Calculated properties

Q: What does DFT (r2SCAN) give for triclinic Zr7O11N2 (P1, triclinic)?
A: The electron mass (at 17° from [10−1]) is 6.0 m_e, the electron mass (at 11° from b) is 8.2 m_e and the electron mass (at 17° from [1−11]) is 11 m_e.

Task: estimate the r²SCAN+U result for triclinic Cr2InMnO6 (P1, triclinic).
Answer: elastic constant (C44) 94.6 GPa, elastic constant (C55) 114 GPa, elastic constant (C66) 91.4 GPa, elastic constant (C14) -18.8 GPa, elastic constant (C15) -3.0 GPa and elastic constant (C16) 14.3 GPa

Task: estimate the DFT (r2SCAN) result for Y3Pt2Si3 (Cmcm) (remark: metallic, and in good metals electrons carry most of the heat).
Answer: bulk over shear modulus 1.65, longitudinal sound speed 5.11 km/s, transverse sound speed 2.96 km/s, mean sound speed 3.28 km/s, Debye temperature 363 K and minimum lattice thermal conductivity 0.84 W/(m K)

Q: What does DFT (r2SCAN) give for tetragonal Ga2Rh2Y (P4/nmm, tetragonal)?
A: The electrons per atom (filled shells, Y 4d) is 1.8, the band centre from the Fermi level (filled shells, Y 4d) is -2.72 eV, the electrons per atom (filled shells, Rh 4d) is 8.4, the band centre from the Fermi level (filled shells, Rh 4d) is -2.61 eV, the electrons per atom (filled shells, Ga 4s) is 1.1 and the band centre from the Fermi level (filled shells, Ga 4s) is -7.06 eV.

Task: estimate the r²SCAN+rVV10 result for triclinic AuRbI2Br6 (P-1, triclinic).
Answer: volume 37 Å³/atom

Q: What does DFT (r2SCAN) give for orthorhombic Ru3Ta (Imm2, orthorhombic)?
A: The electrons per atom (filled shells, Ta 5d) is 3.8, the band centre from the Fermi level (filled shells, Ta 5d) is -2.98 eV, the electrons per atom (filled shells, Ru 4d) is 7.2 and the band centre from the Fermi level (filled shells, Ru 4d) is -2.83 eV.

Task: estimate the r²SCAN+rVV10 result for orthorhombic TiNiTe2 (Pmna, orthorhombic).
Answer: permittivity at 633 nm (ε1) 7.6 and permittivity at 633 nm (ε2) 15

Q: What does r²SCAN+rVV10 give for rhombohedral TaTi3Se8 (R-3m, rhombohedral)?
A: The wavelength (dip in reflectance) is 480 nm and the reflectance (dip in reflectance) is 22 %.

Q: What does r²SCAN+rVV10 give for triclinic C24H32CuN4O6 (P-1, triclinic)?
A: The effective density of valence states at 300 K is 5e+20 per cm³, the distance to the next valence band of its spin is 0.48 eV and the distance to the valence top of the other spin is 0.38 eV.

Q: What does DFT (r2SCAN) give for hexagonal GaZn2Pt (P63/mmc, hexagonal)?
A: The elastic constant (C11) is 221 GPa, the elastic constant (C12) is 134 GPa, the elastic constant (C13) is 75.4 GPa, the elastic constant (C33) is 208 GPa and the elastic constant (C44) is 40.1 GPa.

Q: What does DFT (r2SCAN) give for monoclinic ZrHfSr2P4 (P2/m, monoclinic)?
A: The shear modulus is 55.9 GPa, the Young's modulus is 137 GPa, the Poisson ratio is 0.22, the density is 5.15 g/cm³, the hydrostatic bulk modulus is 82.0 GPa and the universal anisotropy index is 0.64.

Q: What does r²SCAN+U give for CsRbPuO3 (C2/c)?
A: The magnetic moment is 0.7 μB/atom.